Calculated properties

MgIrZn2 [I4/mmm, No. 139] / r2SCAN / ΔEf -0.33 eV atom⁻¹
Sc3InGa2Al4N10 [C2] / PBEsol (remark: doubtful: it relaxed to a cell whose proportions differ from the given one's by over 8%) / ΔEf -1.19 eV atom⁻¹